DFT results

PBEsol on HSE06 geometries run on baddeleyite (zirconium(IV) oxide), gallium on the zirconium site next to tantalum on the zirconium site (Ga_Zr–Ta_Zr), charge -1, spin 1/2, about C1 symmetry, nucleus: O with 1 Ta at 2.02 Å and 2 Zr at 2.11 to 2.15 Å, 2.02 Å from the atom with the most spin finished: isotropic ¹⁷O hyperfine coupling a = 2.74 MHz, axial ¹⁷O hyperfine coupling b (A∥ = a + 2b) = -2.22 MHz, quadrupole coupling eQVzz/h of ¹⁷O = -1.36 MHz, net spin on the atom (in its Voronoi cell) = 0.022 electrons
r²SCAN on HSE06 geometries run on α-Al2O3 (R-3c), F on O's site next to Ga on Al's site, charge 0, spin 1/2, about C1 symmetry, nucleus: O with 3 Al at 1.82 to 1.94 Å and 1 Ga at 2.21 Å, 2.21 Å from the atom with the most spin (remark: this charge is never the stable one; in a test radical the isotropic part was over 25% off the all-electron value) finished: isotropic ¹⁷O hyperfine coupling a = -58.2 MHz, axial ¹⁷O hyperfine coupling b (A∥ = a + 2b) = -8.30 MHz
r²SCAN on HSE06 geometries run on rutile SnO2 (P42/mnm), In on Sn's site next to In on Sn's site, charge +1, spin 3/2, about C1 symmetry, nucleus: O with 2 Sn at 2.16 to 2.18 Å and 1 In at 2.30 Å, 3.37 Å from the atom with the most spin (remark: a lower, rearranged state exists; a state with opposed spins is lower; the ground state is unsure; in a test radical the isotropic part was over 25% off the all-electron value) finished: isotropic ¹⁷O hyperfine coupling a = -29.3 MHz, axial ¹⁷O hyperfine coupling b (A∥ = a + 2b) = -36.8 MHz
r²SCAN on HSE06 geometries run on rock-salt magnesium monoxide, sodium on the magnesium site next to sodium on the magnesium site (Na_Mg–Na_Mg), charge 0, spin 1, about D2h symmetry, nucleus: O with 4 Mg at 2.05 to 2.19 Å and 2 Na at 2.30 Å, with the most spin, mean of 2 alike (remark: HSE06, which gave the structure, may spread the hole too far; in a test radical the isotropic part was over 25% off the all-electron value) finished: isotropic ¹⁷O hyperfine coupling a = -28.2 MHz, axial ¹⁷O hyperfine coupling b (A∥ = a + 2b) = -38.9 MHz
DD-PBE0 on HSE06 geometries run on α-quartz silicon(IV) oxide, technetium on the silicon site (Tc_Si), charge -1, spin 2, about C2 symmetry, nucleus: O with 2 Si at 1.60 to 1.61 Å, 3.98 Å from the atom with the most spin, mean of 2 alike finished: isotropic ¹⁷O hyperfine coupling a = -0.59 MHz, axial ¹⁷O hyperfine coupling b (A∥ = a + 2b) = -0.21 MHz, quadrupole coupling eQVzz/h of ¹⁷O = -5.38 MHz, net spin on the atom (in its Voronoi cell) = 0.002 electrons
DFT-HSE06 run on monoclinic hafnium(IV) oxide, sulfur on the oxygen site next to tantalum on the hafnium site (S_O–Ta_Hf), charge -1, spin 1, on the O site with 3 Hf at a mean 2.08 Å, about C1 symmetry, nucleus: O with 3 Hf at 2.13 to 2.18 Å and 1 Ta at 2.19 Å, 2.19 Å from the atom with the most spin finished: isotropic ¹⁷O hyperfine coupling a = -0.13 MHz, axial ¹⁷O hyperfine coupling b (A∥ = a + 2b) = 2.39 MHz, quadrupole coupling eQVzz/h of ¹⁷O = 0.64 MHz, field-gradient asymmetry η = 0.41, net spin on the atom (in its Voronoi cell) = 0.081 electrons, net p spin on the atom (in its PAW sphere) = 0.019 electrons
DFT-HSE06 run on rutile (titanium(IV) oxide), technetium on the titanium site (Tc_Ti), charge -2, spin 3/2, about Cs symmetry, nucleus: O with 2 Ti at 1.93 to 1.95 Å and 1 Tc at 2.00 Å, 2.0 Å from the atom with the most spin (remark: this charge is never the stable one) finished: isotropic ¹⁷O hyperfine coupling a = 1.12 MHz, axial ¹⁷O hyperfine coupling b (A∥ = a + 2b) = 1.26 MHz, quadrupole coupling eQVzz/h of ¹⁷O = -2.29 MHz, field-gradient asymmetry η = 0.80, net spin on the atom (in its Voronoi cell) = 0.067 electrons, net p spin on the atom (in its PAW sphere) = 0.020 electrons
DFT-HSE06 run on 2H-aluminium nitride, oxygen on the nitrogen site next to sulfur on the nitrogen site (O_N–S_N), charge +1, spin 1/2, about C1 symmetry, nucleus: O with 4 Al at 1.87 to 2.04 Å, part of the defect, 1.97 Å from the atom with the most spin (remark: this charge is never the stable one) finished: isotropic ¹⁷O hyperfine coupling a = -184 MHz, axial ¹⁷O hyperfine coupling b (A∥ = a + 2b) = -10.7 MHz, quadrupole coupling eQVzz/h of ¹⁷O = 1.15 MHz, field-gradient asymmetry η = 0.73, net spin on the atom (in its Voronoi cell) = 0.094 electrons, net s spin on the atom (in its PAW sphere) = 0.019 electrons
DFT-HSE06 run on hexagonal germanium(IV) oxide, fluorine on the oxygen site next to silicon on the germanium site (F_O–Si_Ge), charge 0, spin 1/2, about C1 symmetry, nucleus: O with 2 Ge at 1.74 to 1.78 Å, 1.78 Å from the atom with the most spin (remark: this charge is never the stable one) finished: isotropic ¹⁷O hyperfine coupling a = -61.3 MHz, axial ¹⁷O hyperfine coupling b (A∥ = a + 2b) = -21.5 MHz, quadrupole coupling eQVzz/h of ¹⁷O = -6.84 MHz, field-gradient asymmetry η = 0.78, net spin on the atom (in its Voronoi cell) = 0.123 electrons, net s spin on the atom (in its PAW sphere) = 0.008 electrons
PBEsol on HSE06 geometries run on beta-gallium sesquioxide, potassium on the gallium site (K_Ga), charge +2, spin 2, on the Ga site with 4 O at a mean 1.84 Å, about C1 symmetry, nucleus: O with 2 Ga at 1.97 to 1.99 Å and 1 K at 2.23 Å, with the most spin (remark: a lower, rearranged state exists; the ground state is unsure) finished: isotropic ¹⁷O hyperfine coupling a = -7.35 MHz, axial ¹⁷O hyperfine coupling b (A∥ = a + 2b) = -25.3 MHz, quadrupole coupling eQVzz/h of ¹⁷O = -9.12 MHz, net spin on the atom (in its Voronoi cell) = 0.698 electrons
DFT-HSE06 run on HfSiO4 (I41/amd), La on Hf's site next to Ti on Hf's site, charge +1, spin 1, about C1 symmetry, nucleus: O with 1 Si at 1.66 Å and 2 Hf at 2.20 to 2.29 Å, 8.21 Å from the atom with the most spin finished: isotropic ¹⁷O hyperfine coupling a = -27.3 MHz, axial ¹⁷O hyperfine coupling b (A∥ = a + 2b) = -29.7 MHz, net spin on the atom (in its Voronoi cell) = 0.355 electrons, net s spin on the atom (in its PAW sphere) = 0.009 electrons, net p spin on the atom (in its PAW sphere) = 0.307 electrons
PBEsol on HSE06 geometries run on HfZrO4 (hafnium zirconate) (#7), lanthanum on the hafnium site next to a missing oxygen atom (La_Hf–v_O), polar orthorhombic phase, Hf and Zr in alternate (001) planes, charge +2, spin 1/2, on the O site with 2 Hf and 1 Zr at a mean 2.11 Å, about C1 symmetry, nucleus: O with 2 Hf at 2.14 to 2.20 Å, 1 Zr at 2.28 Å and 1 O at 2.33 Å, with the most spin (remark: the defect's images may have set the spin's place) finished: isotropic ¹⁷O hyperfine coupling a = -28.9 MHz, axial ¹⁷O hyperfine coupling b (A∥ = a + 2b) = -74.4 MHz, quadrupole coupling eQVzz/h of ¹⁷O = -6.81 MHz, net spin on the atom (in its Voronoi cell) = 0.484 electrons
DFT-HSE06 run on tetragonal SrTiO3 (I4/mcm), Cr on Ti's site, charge 0, spin 1, about C1 symmetry, nucleus: O with 1 Ti at 1.92 Å, 1 Cr at 1.96 Å and 2 Sr at 2.68 to 2.69 Å, 1.96 Å from the atom with the most spin (remark: some of the distortion may be the host's own) finished: isotropic ¹⁷O hyperfine coupling a = 1.65 MHz, axial ¹⁷O hyperfine coupling b (A∥ = a + 2b) = 1.98 MHz, quadrupole coupling eQVzz/h of ¹⁷O = -3.02 MHz, field-gradient asymmetry η = 0.03, net spin on the atom (in its Voronoi cell) = 0.030 electrons, net p spin on the atom (in its PAW sphere) = 0.013 electrons
PBEsol on HSE06 geometries run on cubic yttrium sesquioxide (#206), hafnium on the yttrium site next to interstitial hydrogen (Hf_Y–H_i), charge +1, spin 1/2, on the Y site with 6 O at a mean 2.28 Å, about C1 symmetry, nucleus: O with 4 Y at 2.24 to 2.32 Å and 1 H at 2.55 Å, 2.55 Å from the atom with the most spin (remark: this charge is never the stable one) finished: isotropic ¹⁷O hyperfine coupling a = -8.73 MHz, axial ¹⁷O hyperfine coupling b (A∥ = a + 2b) = -8.10 MHz, quadrupole coupling eQVzz/h of ¹⁷O = -1.06 MHz, net spin on the atom (in its Voronoi cell) = 0.050 electrons
r²SCAN on HSE06 geometries run on wurtzite ZnO (P63mc), Ag on Zn's site next to Na on Zn's site, charge 0, spin 1, about Cs symmetry, nucleus: O with 3 Zn at 1.96 to 1.97 Å and 1 Ag at 2.13 Å, 2.13 Å from the atom with the most spin (remark: in a test radical the isotropic part was over 25% off the all-electron value) finished: isotropic ¹⁷O hyperfine coupling a = -7.31 MHz, axial ¹⁷O hyperfine coupling b (A∥ = a + 2b) = 4.42 MHz